Calculations on a defect pair of Al replacing Hf and Si replacing Hf (Al_{Hf}–Si_{Hf}) in polar orthorhombic HfO2 (space group Pca2_1) (charge -3, C1 symmetry, local vibrational mode: the highest of 2, mainly a stretch of O-Si) with PBEsol at r²SCAN's lattice (remark: its lab check passed, but had no case like this) yield a harmonic frequency of 806 cm⁻¹. Calculations on the band of the O-C stretch of CH3 bonded to O (3 modes per cell) at the reacting site after the step N-H* + Hf(OMe)4 → N-Hf(OMe)3* + MeOH on β-Si3N4(0001) (NH2: 6.0 nm⁻², NH: 6.0 nm⁻²) (1.5 nm² per periodic cell) with PBEsol (remark: such values missed their lab check in r2SCAN+rVV10; the product may have lower forms) yield an intensity-weighted band center in the harmonic approximation of 1109 cm⁻¹. Calculations on the band of the bend of GeH bonded to two Ge (the lower in wavenumber of 2 such; one mode per cell) at the reacting site after the step GeH3* → GeH* + H2(g) (at two bonded surface atoms (Ge-GeH3 and Ge-H)) on otherwise hydrogen-covered germanium (110) face (1.4 nm² per periodic cell) with rev-vdW-DF2 (remark: the product may have lower forms) yield a harmonic vibrational frequency of 393 cm⁻¹. With ωB97X-D3(BJ), we obtain for gaseous WOBr2⁺ (doublet, cation of: dibromooxotungsten) a harmonic normal-mode frequency no. 1 of 6 counted from the lowest of 56 cm⁻¹, a harmonic normal-mode frequency no. 2 of 6 counted from the lowest of 106 cm⁻¹, a harmonic normal-mode frequency no. 3 of 6 counted from the lowest of 225 cm⁻¹, a harmonic normal-mode frequency no. 4 of 6 counted from the lowest of 312 cm⁻¹, a harmonic normal-mode frequency no. 5 of 6 counted from the lowest of 371 cm⁻¹ and a harmonic normal-mode frequency no. 6 of 6 counted from the lowest of 1135 cm⁻¹.